tetragonal N4 Ta1 Ti4 in I4/m, No. 87, fluorine interstitial defect; r2SCAN meta-GGA; change of the cell's net moment with one F atom added: 0.00 μB
monoclinic C6 Nb1 Zr5 in C2/m, No. 12, fluorine interstitial defect; r2SCAN meta-GGA; change of the cell's net moment with one F atom added: 0.00 μB
η-Ta2N3 in Pnma, No. 62, fluorine interstitial defect; r2SCAN meta-GGA; change of the cell's net moment with one F atom added: 0.00 μB
trigonal N4 Sc2 Zr3 in P-3m1, No. 164, fluorine interstitial defect; r2SCAN meta-GGA; change of the cell's net moment with one F atom added: -3.7 μB
monoclinic chromium diphosphide (CrP2) in C2/m, No. 12, fluorine interstitial defect; r2SCAN meta-GGA; change of the cell's net moment with one F atom added: 0.86 μB
rhombohedral N3 Sc1 W1 in R3c, No. 161, fluorine interstitial defect; r2SCAN meta-GGA; change of the cell's net moment with one F atom added: 0.00 μB
rhombohedral C5 Mo1 Zr4 in R-3m, No. 166, fluorine interstitial defect; r2SCAN meta-GGA; change of the cell's net moment with one F atom added: 0.00 μB